DFT results

## Sc6GeTe3S2 in C2
MS0 results
remark: doubtful: it includes the strain energy of another functional's geometry
mixing enthalpy with respect to C2/m Sc6GeS5 and C2/m Sc6GeTe5: 50.16 meV/atom